First-principles data

PBE0-D3(BJ) on r²SCAN+rVV10 geometries gives the reaction Si-O + NH3 → Si-NH2 + H-O of one molecule with one Si-O bond in densified amorphous SiO2 (at one 1.63 Å bond picked for a low product, with the attacked Si bonded to 4 O, and the leaving O to 2 Si at an angle of 138° to the bond) (remark: barely checked against measurements; the glass is a bond-switching model; probably about 0.2 eV too low, to judge by coupled cluster on molecules) a transition-state energy (relative to the free gas and the empty glass) of 1.04 eV.